Computed values

[revTPSS] cubic Pb3Y in Pm-3m, cubic (remark: doubtful): electronic density of states near the Fermi level (within about 0.4 eV) = 0.519 states/eV per atom